| Formula | System | Functional | Remark | Initial-state average ICOHP of the back bonds to Si left unbroken, for surface Si that gains 1 added N neighbours [eV] | Mean ICOHP per intact Si–Si back bond in the modified surface, surface Si carrying 1 added N [eV] |
|---|---|---|---|---|---|
| Si(100)-p(2×2) + 1.7 N/nm², adsorbed on the bare buckled-dimer surface | 1.18 nm² supercell | r2SCAN+rVV10 | a rebuilt layer, which a real surface needn't reach; from a provisional projection | -5.50 | -5.56 |